DFT results

We ran OFR2 on monoclinic TaNbO5 (Cm) (remark: doubtful: it relaxed to a cell whose proportions differ from the given one's by over 8%) and found that its alloy formation enthalpy from the C2/m parent compounds Ta2O5 and Nb2O5 is 1.513 meV atom⁻¹.